At the HSE06 on r²SCAN geometries level, an O atom (bonded to 1 In, 1 Ga and 1 Zn; to 1 In, 2 Ga and 1 Zn without the defect; 1.93 Å from the defect) at an O vacancy (charge +2; the missing O was bonded to 1 Ga and 2 Zn; nearest metals Ga at 2.0 Å, Zn at 2.1 Å, Zn at 2.7 Å, Ga at 3.1 Å and Ga at 3.1 Å) in non-crystalline InGaZnO₄ formed by cooling at 3 kelvin per picosecond (remark: such values missed their lab check; a learned potential made the glass; the structure isn't a minimum in HSE06; includes a lasting rearrangement of the glass; the sign means little, as η is near 1) shows a quadrupole coupling C_Q of ¹⁷O of -4.36 MHz.